Simulation summary

WIrPt intermetallic (Imm2, #44) was studied in r²SCAN (remark: metallic, and in good metals electrons carry most of the heat), where its ratio of bulk modulus to shear modulus equals 1.96, its P-wave velocity VP equals 5.14 km/s, its transverse elastic wave velocity vt equals 2.84 km/s, its average speed of sound equals 3.16 km/s, its T_Debye equals 382 K and its κL,min equals 0.99 W/(m·K).
strontium copper oxide (Sr2Cu2O5) (Ima2, #46) was studied in r²SCAN (remark: metallic, and in good metals electrons carry most of the heat), where its ratio of bulk modulus to shear modulus equals 2.89, its P-wave velocity VP equals 5.36 km/s, its transverse elastic wave velocity vt equals 2.61 km/s, its average speed of sound equals 2.93 km/s, its T_Debye equals 371 K and its κL,min equals 1.1 W/(m·K).